BaCaMgAl in F-43m by r²SCAN → unscreened Drude plasma energy 3.70 eV, lowest bulk plasmon energy 9.94 eV, Q_LSP (−ε′/ε″) at 633 nm 0.18, solar energy absorption of an opaque layer 41 %, VLT (10 nm film) 26 %, average interband ε₂ between 800 and 2500 nm 25
cubic CrBa2H6 in Fm-3m, #225 by r²SCAN → unscreened Drude plasma energy 2.31 eV, lowest bulk plasmon energy 1.35 eV, width of the transparency window above the plasmon 0.00 eV, solar energy absorption of an opaque layer 77 %, VLT (10 nm film) 89 %, average interband ε₂ between 800 and 2500 nm 4.7
rhombohedral Rh3Sr in R-3m, #166 by r²SCAN → unscreened Drude plasma energy 3.13 eV, minimum principal-axis bare plasma energy ħω_p,min 2.07 eV, lowest bulk plasmon energy 9.73 eV, Q_LSP (−ε′/ε″) at 633 nm 0.50, solar energy absorption of an opaque layer 31 %, VLT (10 nm film) 20 %
Sc4GeC2As in P-6m2 by r²SCAN → unscreened Drude plasma energy 4.99 eV, minimum principal-axis bare plasma energy ħω_p,min 0.25 eV, lowest bulk plasmon energy 17.45 eV, onset of interband transitions 0.35 eV, solar energy absorption of an opaque layer 46 %, VLT (10 nm film) 30 %